First-principles data

## F at the fcc Au Σ5 (210)[001] symmetric tilt GB, substituting for Au 1.4 Å from the boundary plane, one solute atom per 0.76 nm²
r2SCAN meta-GGA results
remark: this method missed its lab check
solute segregation energy, referenced to a substitutional site in bulk Au (negative values favour segregation): -0.13 eV